Calculated properties

HSE predicts that orthorhombic ordered Ge1.5Si1.5C [Pmm2] (at 6 GPa) (remark: doubtful) has a theoretical E_g (direct) of 0.329 eV.

GGA-PBEsol gives tetragonal ordered Sr2.5Ca0.5MgAg2 [I4/mmm] a theoretical energy band gap of 0.00 eV.

GGA-PBEsol gives monoclinic Cu2MgS4Si [Pc] a B_0 of 82 GPa.

mBEEF predicts that MnGaSn [I4mm] (+1.5% biaxial strain in the (001) plane, other dimensions held) has a net magnetization of 0.00 μB per atom.

HSE predicts that cubic CuPPd [F-43m] has a minimum optical phonon frequency ω_min at the Γ point (imaginary modes negative) of 147.6 cm⁻¹.

GGA-PBEsol gives trigonal ordered ZnS0.5Se0.5 [P3m1] (+1% biaxial strain in the (0001) plane) a strain energy of 1.593 meV/atom and a mean in-plane stress σ_∥ (positive = tensile) of 1.389 GPa.

GGA-PBEsol gives delafossite CuAlO2 [R-3m] (+1.6% uniaxial strain along [11-20], other dimensions held) a strain energy of 2.289 meV/atom and a uniaxial stress (tension positive) of 4.539 GPa.

DFT-LDA predicts that tetragonal Ag4Nb [I4/m] (-3% biaxial strain in the (001) plane) has a mean atomic volume of 16.0 Å³ per atom.